DFT results

r2SCAN+U+rVV10 run on triclinic Cu3H2O12Si4 (P-1) finished: heat of formation = -2.14 eV/atom
DFT-r2SCAN run on monoclinic Ag8AuO64Sc7Se16 (C2/m) finished: magnetic moment = 0.00 μ_B/atom